When rhombohedral GaCu₂CoSc₄ (space group R3̄m) is calculated with PBEsol, the ΔH_f is -0.4 eV atom⁻¹. We ran PET-OMat-S (machine-learned potential) on Pt2Si (space group Fm-3m) and found that its ΔH_f is -0.7 eV atom⁻¹. Measurements on Pt2Si (I4/mmm) find a formation enthalpy of -213.4 kJ/mol.